Computed values

Task: estimate the r²SCAN result for an In atom (bonded to 6 O; to 5 O without the defect; 2.61 Å from the defect) at interstitial H (charge -1; as a hydroxyl; nearest metals Ga at 2.4 Å, In at 2.6 Å, Ga at 2.7 Å, Zn at 2.8 Å and In at 3.3 Å) in amorphous InGaZnO4 (remark: such values missed their lab check, which had only other elements; a learned potential made the glass; it may ionize in a larger cell; metals trap two of the electrons, and in HSE06 such forms are almost never as stable as charge +1).
Answer: quadrupole coupling C_Q of ¹¹⁵In -178 MHz and field-gradient asymmetry η 0.60